Simulation summary

| compound | symmetry | case | functional | atomic volume [Å³ per atom] |
|---|---|---|---|---|
| monoclinic Ca2WSeO8 | P2/c | +0.75% uniaxial strain along [100] | r2SCAN | 13 |